DFT results

| compound | space group | system | functional | remark | result | measured |
|---|---|---|---|---|---|---|
| trigonal Ba3O9SnTi2 | P-3m1, No. 164 | neutral Vac_{O} (next to 1 Sn and 1 Ti), 30-atom cell | DD-r²SCANH | - | computed largest eigenvalue gap in the neighborhood of the Fermi level 2.914 eV; computed E_gap (HOMO-LUMO) 2.914 eV | - |
| K2BaCr2O8 | R-3m | - | hybrid DFT (HSE06) | - | computed largest eigenvalue gap in the neighborhood of the Fermi level 4.482 eV; computed E_gap (HOMO-LUMO) 4.482 eV | - |
| monoclinic Ga4O8V | C2/m, No. 12 | - | hybrid DFT (HSE06) | doubtful | computed largest eigenvalue gap in the neighborhood of the Fermi level 3.203 eV | - |
| monoclinic GeN4Y2Zn | Pm, No. 6 | - | hybrid DFT (HSE06) | - | computed largest eigenvalue gap in the neighborhood of the Fermi level 1.796 eV; computed E_gap (HOMO-LUMO) 1.796 eV | - |
| langasite Ba3Fe3O14Si2Ta | - | neutral Vac_{Fe}, 46-atom cell | hybrid DFT (HSE06) | not the ground state | computed largest eigenvalue gap in the neighborhood of the Fermi level 1.325 eV; computed E_gap (HOMO-LUMO) 1.325 eV; total spin moment ms of the cell 22 μB; maximum spin magnetic moment on a single atom 4.061 μB | - |
| BaTiV2O8 | C2/m | neutral Ba vacancy, 48-atom cell | hybrid DFT (HSE06) | - | computed largest eigenvalue gap in the neighborhood of the Fermi level 3.051 eV; computed E_gap (HOMO-LUMO) 0.159 eV; total spin moment ms of the cell 2 μB; maximum spin magnetic moment on a single atom 0.244 μB | - |
| β-GaS | P63/mmc | In substituting for S, 1 in 16 | HSE06+D3(BJ) | - | computed largest eigenvalue gap in the neighborhood of the Fermi level 0.441 eV; computed E_gap (HOMO-LUMO) 0.000 eV | undoped GaS (P63/mmc): band gap = 2.5 eV |
| scheelite SrWO4 | I41/a | Hf substituting for W, 25% Hf | DFT (LDA) | doubtful: the cells may differ in a second way, such as a distortion that only some of them made, so their differences needn't come from the stated change | computed largest eigenvalue gap in the neighborhood of the Fermi level 3.573 eV; computed E_gap (HOMO-LUMO) 0.000 eV | - |
| monoclinic MgS5SeZn5 | Pm, No. 6 | - | hybrid DFT (HSE06) | - | computed largest eigenvalue gap in the neighborhood of the Fermi level 3.018 eV; computed E_gap (HOMO-LUMO) 3.018 eV | - |
| rhombohedral Br6Na2TlY | R3, No. 146 | Pb_{Tl}, 1 in 4 | vdW-DF-cx | - | computed largest eigenvalue gap in the neighborhood of the Fermi level 2.716 eV; computed E_gap (HOMO-LUMO) 0.982 eV | - |
| rhombohedral Br6Ga2Pb | R3, No. 146 | neutral Vac_{Br} (site 2 of 2), 36-atom cell | DD-PBE0 | doubtful | computed largest eigenvalue gap in the neighborhood of the Fermi level 2.123 eV | - |
| monoclinic Ge2O7SnZr | C2, No. 5 | neutral Vac_{Ge}, 33-atom cell | hybrid DFT (HSE06) | - | computed largest eigenvalue gap in the neighborhood of the Fermi level 3.225 eV; computed E_gap (HOMO-LUMO) 3.225 eV | - |
| tetragonal HgO2Rb2 | I4/mmm, No. 139 | N_{O}, 1 in 18 | hybrid DFT (HSE06) | doubtful | computed largest eigenvalue gap in the neighborhood of the Fermi level 2.137 eV | - |
| monoclinic Ag2SeSnTe2 | Cm, No. 8 | - | HISS | - | computed largest eigenvalue gap in the neighborhood of the Fermi level 0.791 eV; computed E_gap (HOMO-LUMO) 0.791 eV | - |
| monoclinic Al2Ba2CaP4 | C2/m, No. 12 | Sr_{Ba}, 25% Sr | hybrid DFT (HSE06) | - | computed largest eigenvalue gap in the neighborhood of the Fermi level 1.053 eV; computed E_gap (HOMO-LUMO) 1.053 eV | - |
| hexagonal OSb2Sr2Zn2 | P63/mmc, No. 194 | - | B1WC | - | computed largest eigenvalue gap in the neighborhood of the Fermi level 1.336 eV; computed E_gap (HOMO-LUMO) 1.336 eV | - |